Calculated properties

Within r²SCAN, lanthanum yttrium oxide (space group P21/m, No. 11) is found to have a softest optical mode frequency at q = 0 (negative if unstable) of 92.57 cm^-1, an average high-frequency dielectric constant of 3.531 and an isotropically averaged refractive index n(λ → ∞) of 1.879.

MgSr3O4 (space group Cmmm, No. 65) was studied in MACE-MPA-0 (machine-learned potential), where its cell volume per atom equals 15.8 Å³/atom.

Within AM05, MoHf2Ta2P5 (space group P-6m2, No. 187) is found to have a density of states within about 0.2 eV of the Fermi energy of 0.589 states/eV per atom.

Ba3AlN3 (space group P63/m) was studied in HISS, where its calculated VBM–CBM gap equals 1.47 eV.

Ni4Fe (space group I4/m, No. 87) was studied in HSE06 (remark: doubtful), where its softest optical mode frequency at q = 0 (negative if unstable) equals -437.7 cm^-1.

ordered Mo0.75W0.25O3 (space group Cm, No. 8) was studied in r²SCAN (remark: doubtful), where its hole eff. mass (directional harmonic avg.) equals 1.741 m₀.

AuAg2Hf (space group I4/mmm, No. 139) was studied in MACE-MPA-0 (machine-learned potential), where its elastic constant C44 equals 45.92 GPa, its Poisson's ratio (Voigt–Reuss–Hill average) equals 0.379, its longitudinal sound speed in the polycrystalline material equals 3.523 km/s, its shear sound speed (polycrystalline) equals 1.558 km/s and its Debye characteristic temperature from elastic data equals 199.1 K.

AlGaIn2P4 (space group P3m1, No. 156) (at 6 GPa) was studied in GFN1-xTB (tight binding) (remark: without LO-TO splitting), where its maximum zone-center phonon frequency (no LO-TO splitting) equals 428 cm^-1.

AlAuI4 (space group I-4, No. 82) was studied in LDA, where its softest optical mode frequency at q = 0 (negative if unstable) equals 30.09 cm^-1.

Within HLE16, ZnMg3Ge2O8 (space group R-3m, No. 166) (remark: doubtful) is found to have a hole eff. mass (directional harmonic avg.) of 1.813 m₀.

Within r²SCAN, SrAg2S2 (space group I41/amd) (+2% uniaxial strain along [110], other dimensions held) (remark: without LO-TO splitting) is found to have a maximum zone-center phonon frequency (no LO-TO splitting) of 336 cm^-1.

Within vdW-DF2, SrBaAsI (space group R3m, No. 160) (+0.8% (11-20) biaxial strain) is found to have a cell volume per atom of 42.1 Å³/atom.

Within PET-MAD-S 1.6 (machine-learned potential), Zn2CdMgTe4 (space group I-4, No. 82) is found to have a bulk modulus B0 of 42 GPa.

Within v2-sregTM, Ca2AuO2Br (space group R-3m) is found to have a conduction-band effective mass of 0.58 m₀.

Within LDA, CoFeS2 (space group P-4m2, No. 115) (keeping the MnCoS2 lattice) is found to have a softest optical mode frequency at q = 0 (negative if unstable) of 242.5 cm^-1.

Within r²SCAN, GaAlPt4Sc6 (space group C2/m, No. 12) is found to have a cell volume per atom of 18.8 Å³/atom.

Within r²SCAN, KRb2CsF4 (space group Imm2, No. 44) is found to have a cell volume per atom of 23.4 Å³/atom.

LaNiAuGa (space group R3m) was studied in SevenNet-0 (machine-learned potential) (remark: without LO-TO splitting), where its maximum zone-center phonon frequency (no LO-TO splitting) equals 196 cm^-1.

Within LDA, RuHfK2O6 (space group Fm-3m, No. 225) (remark: doubtful: it includes the strain energy of another functional's geometry) is found to have a heat of formation of -2.30 eV per atom.

GaTaHf (space group Ima2, No. 46) was studied in HSE06, where its calculated VBM–CBM gap equals 0.00 eV.

MoO3 (space group P63) (-2.4% biaxial strain in the (10-10) plane) was studied in PBEsol, where its softest optical mode frequency at q = 0 (negative if unstable) equals 157.7 cm^-1, its average high-frequency dielectric constant equals 6.937 and its isotropically averaged refractive index n(λ → ∞) equals 2.634. In the lab, unstrained MoO3 (Pnma) shows an electronic permittivity of 5.7 and a refractive index of 2.3.

Sc2RuPd (space group P4/mmm) (on the lattice of Sc2RuNi) was studied in PBEsol, where its intrinsic resistivity at 300 K equals 5.2 uOhm cm.

Within HSE06, NiScMg (space group I4mm, No. 107) is found to have a density of states within about 0.2 eV of the Fermi energy of 0.365 states/eV per atom and an average vF of 6.713 10⁵ m/s.

Within vdW-DF-cx, SnScMg2 (space group P4/mmm, No. 123) (+2.4% (001) biaxial strain) is found to have a density of states within about 0.2 eV of the Fermi energy of 0.401 states/eV per atom, an average vF of 6.062 10⁵ m/s, an E_strain of 10.05 meV/atom and an average in-plane stress (tensile positive) of 3.065 GPa.

Ta3Mo2WB6 (space group C2) was studied in PBEsol+DMFT, where its calculated VBM–CBM gap equals 0.00 eV.

Within LDA, RbAgSeTe2 (space group C2/c) is found to have a density of states within about 0.2 eV of the Fermi energy of 0.227 states/eV per atom.

Within optB86b-vdW, Ba2AuO2F (space group R-3m) is found to have a calculated direct gap Eg,dir of 2.279 eV.

MoWSi2C4 (space group P3m1, No. 156) was studied in r²SCAN, where its cell volume per atom equals 11.5 Å³/atom.

AgYSr2F8 (space group I4/mmm, No. 139) was studied in r²SCAN (remark: doubtful), where its hole eff. mass (directional harmonic avg.) equals 7.425 m₀.

Ta2La5O12 (space group C2/m, No. 12) was studied in SevenNet-l3i5 (machine-learned potential), where its G_VRH equals 48.81 GPa, its Young's modulus (Voigt–Reuss–Hill average) equals 130.7 GPa, its Poisson's ratio (Voigt–Reuss–Hill average) equals 0.339, its longitudinal sound speed in the polycrystalline material equals 5.387 km/s, its shear sound speed (polycrystalline) equals 2.659 km/s and its Debye characteristic temperature from elastic data equals 354.1 K.

MgY3C (space group Pm-3m) (+3% uniaxial strain along [110]) was studied in LDA, where its density of states within about 0.2 eV of the Fermi energy equals 1.358 states/eV per atom.

Ir4LaSrGe4 (space group Cmmm, No. 65) was studied in r²SCAN (remark: without LO-TO splitting), where its maximum zone-center phonon frequency (no LO-TO splitting) equals 253 cm^-1.